Formula; Case; Functional; Remark; Result
isolated Si⁰–Mn⁰ atom pair; lowest electronic state located, positive if the negative end points away from Mn; scalar-relativistic r²SCAN; -; "dipole moment (1.6 Å apart) 1.54 D; dipole moment (1.8 Å apart) 2.17 D; dipole moment (2 Å apart) 2.54 D"
F-doped silicon oxide (SiOF) with 7 at.% F (amorphous Si₃₆F₈O₆₈ model); reaction Si-O + HCl → Si-Cl + H-O of one molecule with one Si-O bond, transition state for one representative 1.6 Å bond, attacked Si coordinated to 3 O and 1 F, leaving O coordinated to 2 Si at 136° to that bond; r²SCAN+rVV10; "the glass is a bond-switching model; the highest of 2 saddles"; "imaginary wavenumber with the rest of the glass held still 83 cm-1; distance from the attacked Si to the leaving O 1.75 Å; distance from the attacked Si to the molecule's Cl 2.57 Å; distance from the molecule's Cl to the transferred H 1.78 Å; distance from the leaving O to the transferred H 1.06 Å"